Computed values

Calculations on tungsten aluminium boride MAB phase with r2SCAN yield a modulus of rigidity (G) of 160 GPa and a Young modulus of 395 GPa.

Calculations on K3EuV2O8 in P2_1/m, no. 11 with r2SCAN yield a modulus of rigidity (G) of 23 GPa and a Young modulus of 60 GPa.

Calculations on BaAu2GeS4 in I222, no. 23 with r2SCAN+rVV10 yield a modulus of rigidity (G) of 12 GPa and a Young modulus of 32 GPa.

With r2SCAN+rVV10, we obtain for NbTe3 in Cmcm, no. 63 a modulus of rigidity (G) of 26 GPa and a Young modulus of 65 GPa.

Calculations on ZrFeSi in Pnma, no. 62 with r2SCAN yield a modulus of rigidity (G) of 97 GPa and a Young modulus of 240 GPa.

Calculations on Hf3InC2 in P63/mmc with r2SCAN yield a modulus of rigidity (G) of 118 GPa and a Young modulus of 285 GPa.

Calculations on LiScGe2O6 in P2_1/c, no. 14 with r2SCAN yield a modulus of rigidity (G) of 52 GPa and a Young modulus of 131 GPa.

Calculations on CuRhSnS4 in Imma, no. 74 with r2SCAN yield a modulus of rigidity (G) of 48 GPa and a Young modulus of 124 GPa.

Calculations on CaNb6Sn6 in P6/mmm, no. 191 with r2SCAN+rVV10 yield a modulus of rigidity (G) of 75 GPa and a Young modulus of 186 GPa.

With PBEsol, we obtain for La3SiN in Pnma, no. 62 a modulus of rigidity (G) of 23 GPa and a Young modulus of 62 GPa.

Calculations on Mg6FeO8 in Fm-3m, no. 225 with r2SCAN yield a modulus of rigidity (G) of 104 GPa and a Young modulus of 253 GPa.

Calculations on NaPt3Ga2 in P6/mmm, no. 191 with r2SCAN yield a modulus of rigidity (G) of 63 GPa and a Young modulus of 163 GPa.

Calculations on NaCa2OsO6 in P2_1/c, no. 14 with r2SCAN yield a modulus of rigidity (G) of 50 GPa and a Young modulus of 128 GPa.

Calculations on Sc2SeS2 in Fddd, no. 70 with r2SCAN+rVV10 yield a modulus of rigidity (G) of 41 GPa and a Young modulus of 100 GPa.

With r2SCAN+rVV10, we obtain for Ag2Au3 in P4/m, no. 83 a modulus of rigidity (G) of 31 GPa and a Young modulus of 86 GPa.

Calculations on Nb2Te9 in P-1 with r2SCAN+rVV10 yield a modulus of rigidity (G) of 10 GPa and a Young modulus of 25 GPa.